Computed values

Compound	Case	Method	Shortest interfacial C–Rh bond, adsorbate C to surface Rh [Å]	Shortest interfacial H–Rh bond, adsorbate H to surface Rh [Å]	Carbon–hydrogen bond length in the adsorbate [Å]	Carbon–oxygen bond length in the adsorbate [Å]	Oxygen–hydrogen bond length in the adsorbate [Å]
CHOH coadsorbed with acac on Rh(111) (acac preadsorbed at 1.3 nm⁻²)	1.57 nm² cell, acac: acetylacetonate	rev-vdW-DF2	2.04	1.97	1.16	1.34	1.02